Simulation summary

- BiSb3SeTe5 in Cm, two-dimensional (2D) nanosheet, 3-layer slab: PBE+D3(BJ) (remark: doubtful) conduction band minimum below the vacuum level 4.3 eV
- Ge7Si5 in Cm, Bi_Ge (site 4 of 7), on 1 of 21 sublattice sites: DFT-PBE calculated E_gap (HOMO-LUMO) 0.000 eV
- Au4Mn in I4/m, (1 1 0) surface, film 4.6 angstroms in thickness: DFT-r2SCAN calculated bandgap energy 0.0 eV
- Si2SnGe in P31m: DFT-r2SCAN bulk modulus K 73 GPa
- Ta3ZrC4 in Pm-3m, Si_C (next to 4 Ta and 2 Zr), on 1 of 16 sublattice sites: r2SCAN+D3(BJ)-ATM electronic DOS in a window of about ±0.4 eV centered on the Fermi energy 0.306 states/eV per atom
- CoNiCu4 in R-3m, neutral Cu-on-Ni antisite, 24-atom cell, from the pure elements: PET-OMat-S (machine-learned potential) defect formation enthalpy ΔHf -0.2 eV
- rock-salt AgCl in Fm-3m, (001) surface, 11.2 Å film: HSE06@PBE ionization potential (IP) 6.8 eV [experiment: AgCl (Fm-3m): ionisation energy = 6 eV (photoemission threshold)]
- ordered Cd0.25Zn0.75S in P3m1, Vac_Cd^{0}, 32-atom supercell, elemental reference states: MACE-MPA-0 (machine-learned potential) defect formation enthalpy ΔHf 2.9 eV
- Ti2CN in R-3m, (11-20) surface, film 7.6 angstroms in thickness: DFT-PBE E_surf 3.1 J/m²
- α-AlNaO2: r2SCAN+D4 atomic volume 9 Å^3/atom
- Ni3CoFe3 in Imm2: MEAM (force field) lowest optical phonon frequency at Γ (imaginary shown as negative) 86.02 cm-1
- ScLaTe in P4/nmm, (1 0 0) surface, film 8.9 angstroms in thickness: DFT-PBE average nearest-neighbour interatomic distance 3.131 Å, film thickness t from the outermost nuclear positions 6.811 Å, smallest interatomic separation 3.056 Å
- Sn2AgLi2 in I4_1/amd, (0 0 1) surface, film 5.0 angstroms in thickness: DFT-PBE calculated bandgap energy 0.0 eV
- BO2N in Pmm2: PBE+D3(BJ) length of lattice vector a 2.343 Å, unit-cell parameter b 2.763 Å, lattice constant c 5.465 Å, crystallographic density Dx 2.667 g cm⁻³, average nearest-neighbour interatomic distance 1.442 Å, average layer spacing d_avg 5.465 Å
- InTlTe5 in I-4: SCAN calculated bandgap energy 0.7 eV
- TiGeSi in Fdd2, (0 1 0) surface, film 8.6 angstroms in thickness: DFT-PBEsol E_surf 2.0 J/m²
- BiSb3S3Te3 in Cm, two-dimensional (2D) nanosheet, 2-layer slab: revPBE+D3(BJ) (remark: doubtful) ionization potential (IP) 5.7 eV
- fluorite CdF2, (1 1 1) surface, film 12.7 angstroms in thickness: DFT-r2SCAN E_surf 0.5 J/m²
- InSb-I, (1 1 0) surface, film 7.0 angstroms in thickness: DFT-PBEsol calculated bandgap energy 0.2 eV [experiment: bulk InSb (zincblende, F-43m): band gap = 0.17 eV (300 K)]
- 1T-SnSe2 in P-3m1: DFT-r2SCAN calculated minimum direct energy gap 1.212 eV [experiment: smallest direct gap = 1.97 eV (CdI2 type, single crystal, 77 K, allowed direct transitions, optical absorption edge)]
- delta-AuSn in P63/mmc, (10-10) surface, 18.8 Å film: DFT-PBE (remark: doubtful) electronic DOS in a window of about ±0.2 eV centered on the Fermi energy 0.350 states/eV per atom
- Ti4ZrHf2N7 in I4mm, Cl_N (site 5 of 7), x_Cl = 14.3%: DFT-PBE electronic DOS in a window of about ±0.4 eV centered on the Fermi energy 0.416 states/eV per atom
- Ga4AsP3 in P-43m: DFT-PBE polycrystalline shear wave velocity 3.353 km/s, θD from the mean sound velocity 397.3 K
- Ni3Co3Mg2C2 in P-4m2: DFT-r2SCAN electronic DOS in a window of about ±0.4 eV centered on the Fermi energy 0.672 states/eV per atom